crystal	symmetry	method	unit cell dimension a [angstrom]	density [g/cm^3]	mean distance to the closest neighbouring atom [angstrom]
ScAgCuAl	F-43m, #216	r²SCAN	6.379	6.226	2.762